DFT results

Crystal	Case	Theory	Result
the gas-phase oxidative addition IrCl(CO)3 + H2O → IrH(OH)Cl(CO)3	-	ωB97X-D3(BJ)	atomic charge of Ir in the first reactant from Hirshfeld population analysis 0.00 e; length of the reacting O–H bond in the second reactant 0.96 Å; Mayer bond order of the reacting O-H bond in the second reactant 1.00; net atomic charge of O in the second reactant from Hirshfeld analysis -0.33 e
gas-phase oxidative addition Ir(EtCp)(CO) + H2 → IrH2(EtCp)(CO)	-	ωB97X-D3(BJ)	atomic charge of Ir in the first reactant from Hirshfeld population analysis 0.02 e; reactive hydrogen–hydrogen bond length in the second reactant 0.76 Å; MBO(H–H) for the reacting bond in the second reactant 1.00
gas-phase oxidative addition IrCp(CO) + HCl → IrHCpCl(CO)	-	ωB97X-D3(BJ)	atomic charge of Ir in the first reactant from Hirshfeld population analysis 0.03 e; length of the reacting Cl–H bond in the second reactant 1.28 Å; Mayer bond order of the reacting Cl-H bond in the second reactant 0.99; net atomic charge of Cl in the second reactant from Hirshfeld analysis -0.13 e
the gas-phase oxidative addition Ir(acac)(CO) + SiH4 → IrH(SiH3)(acac)(CO)	acac: acetylacetonate	ωB97X-D3(BJ)	atomic charge of Ir in the first reactant from Hirshfeld population analysis 0.11 e; length of the reacting Si–H bond in the second reactant 1.48 Å; Mayer bond order of the reacting Si-H bond in the second reactant 0.96; net atomic charge of Si in the second reactant from Hirshfeld analysis 0.29 e